According to r2SCAN molecular dynamics, the recoil ejection of HfCl from the surface of rearranged form of bare monoclinic HfO2(001), then modified (added HCl: 5.7 per nm²) (kick along the outward normal to the group HfCl as a whole, which has 5 Hf-O and 1 Hf-Cl bonds to the surface and whose Hf lies 2.21 Å below the highest atom, 1.06 nm² cell at 0 K, one trajectory after a recoil of 15.44 eV, the departing fragment being the kicked atoms with any ligands that hung on them, less any that have broken away) (remark: may be off, as the trajectory didn't conserve energy well) has a Δz of the departing fragment at 14.8 fs of 0.54 Å, a Δz of the departing fragment at 29.8 fs of 1.03 Å, a Δz of the departing fragment at 46.3 fs of 1.51 Å, a Δz of the departing fragment at 65.8 fs of 2.01 Å, a Δz of the departing fragment at 89.49 fs of 2.52 Å and a Δz of the departing fragment at 117.97 fs of 3.01 Å.

According to r2SCAN molecular dynamics, the recoil ejection of AlF from the surface of fluorinated α-Al2O3(0001), with 15.3 bridging F per nm², then modified (O replaced by 2 F: 2.9 per nm²) (centre-of-mass kick of 6.767 eV on AlF along the outward normal, anchored by 5 Al-F bonds, Al 1.35 Å under the highest atom, 1.37 nm² cell, 0 K, one trajectory, fragment defined as the kicked atoms plus attached ligands, excluding any that came off) (remark: may be off, as the trajectory didn't conserve energy well) has a Δz of the departing fragment at 9.86 fs of 0.51 Å, a Δz of the departing fragment at 23.16 fs of 1.08 Å, a Δz of the departing fragment at 38.45 fs of 1.52 Å, a Δz of the departing fragment at 65.38 fs of 2.05 Å, a Δz of the departing fragment at 101.28 fs of 2.52 Å and a Δz of the departing fragment at 128.28 fs of 3.00 Å.